Within PBEsol+D3, ZnIn₃AsSe₄ in #1 is found to have an E_form of -0.50 eV/atom.
MgCu2SnTeSe3 in Cm was studied in DFT-PBEsol, where its E_form equals -0.42 eV/atom.
CrRu2 in I4/mmm was studied in DFT-HSE06, where its E_form equals 0.57 eV/atom.
hexagonal Ti₃Sn was studied in optB88-vdW, where its E_form equals -0.27 eV/atom.